Calculated properties

cubic Al7Ta in Fm-3m, Pb_Al (next to 10 Al and 2 Ta), 1-in-56 replacement / BEEF-vdW / mean density of states in a window of roughly ±0.4 eV centred on E_F 0.598 states/eV per atom
orthorhombic ordered Sc3Te0.5Se0.5 in Amm2 / SevenNet-l3i5 (machine-learned potential) / mean atomic volume 23.0 Å3/atom
hexagonal ordered Li3As0.5Sb0.5(11-20) surface in P-6m2, d_slab = 9.0 Å / GGA-PBEsol / average nearest-neighbor distance ⟨d_NN⟩ 2.575 Å / vertical distance between the film's topmost and bottommost nuclei 7.243 Å / shortest interatomic distance 2.461 Å
orthorhombic ZnCaBaAs2(010) surface in Cmc2_1, d_slab = 8.5 Å / PET-MAD-S 1.6 (machine-learned potential) / surface formation energy 0.70 J m-2
Ac2S2Te in P-3m1, (11-20) surface, 7.3 Å film / TASK / EA 1.15 eV
La3CdO4 in Pm-3m / DFT-LDA / mean density of states in a window of roughly ±0.4 eV centred on E_F 0.357 states/eV per atom
Sc6As5Se in C2/m / r²SCAN / mean atomic volume 20.5 Å3/atom
monoclinic HgCd5S3Te2Se in Cm / PET-OMAD-S (machine-learned potential) / G_H 15.07 GPa / E_VRH 41.07 GPa / largest normal-mode wavenumber at the simulation cell's Brillouin-zone center 274.1 cm⁻¹ / mixing enthalpy with respect to Cm Cd5HgS3Te3 and Cm Cd5HgS3Se3 -3.948 meV atom⁻¹ / Poisson's ratio (Voigt–Reuss–Hill average) 0.363 / polycrystalline longitudinal sound velocity 3.464 km/s
hexagonal AlAuNb4C2 in P-6m2 / PET-OMat-S (machine-learned potential) (remark: without LO-TO splitting) / highest phonon wavenumber at q = 0 (without LO–TO splitting) 637 cm⁻¹
orthorhombic scandium sesquisulfide in Fddd, In_Sc (site 2 of 2), 1-in-16 replacement / PET-OMat-S+D3(BJ) (machine-learned potential) / ΔE_sub 3.97 eV
orthorhombic Au2SrSiSe4(010) surface in I222, d_slab = 7.7 Å / GGA-PBEsol / EA 3.89 eV
hexagonal CuNiSr2P2(11-20) surface in P-6m2, d_slab = 4.0 Å / AM05 / mean density of states in a window of roughly ±0.2 eV centred on E_F 0.642 states/eV per atom
orthorhombic ordered Ga0.625Al0.375Sb in Cmm2, Si_Sb (next to 3 Al and 1 Ga), 1-in-16 replacement / r²SCAN / a 8.626 Å / lattice parameter b 8.637 Å / c-axis lattice parameter 12.28 Å / mean dopant-site bond length (CN = 4) 2.452 Å / relative change in mean atomic volume -1.645 %
hexagonal PtSrAs(11-20) surface in P-6m2, d_slab = 8.5 Å / r²SCAN / surface formation energy 0.99 J m-2
orthorhombic MnMoV2 in Pmma / HSE12 / calculated band gap 0.00 eV
monoclinic Sn3AuNi(100) surface in P2_1/c, d_slab = 13.1 Å / N12 (remark: doubtful: it includes the strain energy of another functional's geometry) / surface formation energy 0.47 J m-2
monoclinic In2Au3Pd(100) surface in C2/m, d_slab = 12.0 Å / OFR2 / vacuum work function 4.36 eV
Rh4CuZnGa2 in P4/mmm, Pt substituting for Cu, 1 in 4 / OFR2 / mean density of states in a window of roughly ±0.4 eV centred on E_F 0.623 states/eV per atom
Au2Ag7 in P-62m, (10-10) surface, 6.9 Å film / HSE (remark: doubtful: it includes the strain energy of another functional's geometry) / surface formation energy 0.78 J m-2
hexagonal MoHfAs(10-10) surface in P-62m, d_slab = 18.3 Å / r²SCAN / vacuum work function 3.96 eV
orthorhombic BiNO4 in Aem2, two-dimensional (2D) nanosheet, 1-layer / HSE06+D3 / calculated band gap 4.41 eV
ScHf5C6 in C2/m, (010) surface, 4.9 Å film / r2SCAN+SOC / vacuum work function 3.84 eV
rhombohedral FeLa2NaO6 in R-3, Mn_Fe, 1-in-4 replacement / r2SCAN+rVV10 / ΔE_sub -0.77 eV
rhombohedral Bi2PbS4 in R-3m, Bi_i⁰, 28-atom supercell / rVV10 / calculated E_gap (HOMO-LUMO) 0.000 eV
tetragonal Ga4Rh5Ta in P4/mmm / MACE-MPA-0 (machine-learned potential) / G_H 65.91 GPa / E_VRH 177.7 GPa / elastic constant C11 283.7 GPa / elastic constant C12 139.4 GPa / elastic constant C13 167.8 GPa / elastic constant C33 241.5 GPa
tetragonal ordered Ca4As2.5P0.5 in I-4, V_Ca⁰ (site 1 of 2), 28-atom supercell / WC / mean density of states in a window of roughly ±0.4 eV centred on E_F 0.495 states/eV per atom
rock-salt SrS in Fm-3m, (110) surface, 10.6 Å film / GGA-PBEsol / EA 2.12 eV
hexagonal CuCo5(11-20) surface in P-6m2, d_slab = 4.9 Å / MACE-MPA-0 (machine-learned potential) / surface formation energy 2.37 J m-2
Mg2Rh5NiB2 in P4/mbm, neutral Mg vacancy, 40-atom cell / GGA-PBEsol (remark: doubtful) / M_tot per cell 4.357 μ_B / maximum spin magnetic moment on a single atom 0.690 μ_B
tetragonal PdPtZr6(100) surface in I4/mmm, d_slab = 11.7 Å / r2SCAN+D3(BJ)-ATM / vacuum work function 3.79 eV
Fe6ZrGe4 in R-3m, (0001) surface, 13.1 Å film / DFT-LDA (remark: not the ground state) / calculated band gap 0.00 eV
rhombohedral Zn3RuCa2 in R-3m / HSE / mean density of states in a window of roughly ±0.4 eV centred on E_F 0.406 states/eV per atom